With r2SCAN meta-GGA, we obtain for Au₄Ag₃Mn (space group I4/mmm) (remark: metallic, and in good metals electrons carry most of the heat) a bulk over shear modulus of 4.11, a longitudinal sound speed of 3.43 km/s, a transverse sound speed of 1.47 km/s, a mean sound speed of 1.66 km/s, a Debye temperature of 192 K and a minimum lattice thermal conductivity of 0.53 W/(m K). With r2SCAN meta-GGA, we obtain for MnLaAs₂ (space group P4/nmm) a volume of 22.1 Å³ per atom. Calculations on SnBa₂SbO₆ (space group Fm-3m) with r2SCAN meta-GGA yield a highest NQR line (O) of 2.15 MHz. Calculations on AcLi₂PO (space group Cmcm) with r2SCAN meta-GGA yield a hole mass (along a) of 0.25 m_e, a hole mass (along c) of 1.1 m_e and a hole mass (along b) of 3.2 m_e. Calculations on LaPo₂ (space group P4/nmm) with r2SCAN+rVV10 yield a volume of 34.6 Å³ per atom. With r2SCAN+rVV10, we obtain for K₂FrAt₃ (space group P-3m1) an electron density of states mass of 0.28 m_e, an effective density of conduction states at 300 K of 3.6e+18 per cm³, a distance to the next conduction band of 1.36 eV, a hole mass of 2.4 m_e, a hole density of states mass of 2.6 m_e and an effective density of valence states at 300 K of 1e+20 per cm³. With r2SCAN meta-GGA, we obtain for Ba2GeSi (space group Amm2) a volume of 32.3 Å³ per atom. With r2SCAN meta-GGA, we obtain for InZnAg₄ (space group C2/m) a quadrupole coupling size (In) of 94.6 MHz and a highest NQR line (In) of 15.7 MHz. With HSE06 hybrid DFT, we obtain for C₁₃H₉ClOS (space group P2₁) a computed least direct gap of 3.25 eV and a computed band gap with spin-orbit coupling of 2.88 eV. Calculations on Zn₂Au₃Ca₂ (space group C2/m) with r2SCAN meta-GGA yield an absorption of a small sphere in water (400 to 700 nm) of 25 μm²/μm³ and an absorption of a small sphere in water (700 to 1350 nm) of 4.6 μm²/μm³. Calculations on InMo4Se8 (space group F-43m) with r2SCAN meta-GGA yield a quadrupole coupling size (Mo) of 1.31 MHz and a highest NQR line (Mo) of 0.372 MHz. Calculations on WSc₃C₃ (space group Cmcm) with r2SCAN meta-GGA yield a states at Fermi level with spin-orbit coupling of 0.54 per eV per atom and a cohesive energy with spin-orbit coupling of 6.60 eV/atom.